Computed values

formula  system  theory  remark  result
thermal ALD of TiSi2 on Si-terminated C54-TiSi2(111) from Ti(N(CH3)2)2Cl2, then SiH2I2  doses: 10 Pa for 2 s then 100 Pa for 10 s, with 5 s purges  a mean-field microkinetic model on rev-vdW-DF2 (worse than guessing on published processes)  this model missed its lab check; growth from the precursor alone may be false; the model has no sink for the precursor's carbon, so any that stays limits growth; some by-products' volatility is assumed; saturation is unsure, as dense layers rebuild the surface; no growth of TiSi2, with solid SiC favoured; that may be false, as this functional puts deposition too far uphill  net Si growth per cycle (100 °C) 0.00 atoms/nm²; net Ti growth per cycle (100 °C) 0.00 atoms/nm²
thermal ALD process for TaSi2 with TaBr5 as the first precursor and SiH4 as the second reactant on Si-terminated TaSi2(10-12)  doses: 10 Pa for 2 s then 100 Pa for 10 s, with 5 s purges  a mean-field microkinetic model on RPBE//rev-vdW-DF2 (worse than guessing on published processes)  this model missed its lab check; some by-products' volatility is assumed; saturation is unsure, as dense layers rebuild the surface; no growth of TaSi2; that may be false, as this functional puts deposition too far uphill  net Si growth per cycle (100 °C) 0.00 atoms/nm²; net Ta growth per cycle (100 °C) 0.00 atoms/nm²; net Si growth per cycle (200 °C) 0.00 atoms/nm²; net Ta growth per cycle (200 °C) 0.00 atoms/nm²; net Si growth per cycle (300 °C) 0.080 atoms/nm²; net Ta growth per cycle (300 °C) 0.040 atoms/nm²